Calculated properties

formula  case  method  remark  ⟨ICOHP⟩ of O–Al bonds, added O bound to 3 Al [eV]  average O–Al ICOBI of added O atoms coordinated to 3 Al
initially bare Al(100), after adsorbing 3.1 O per nm²  1.27 nm² cell  r2SCAN+rVV10  a rebuilt layer, which a real surface needn't reach; from a provisional projection  -5.12  0.51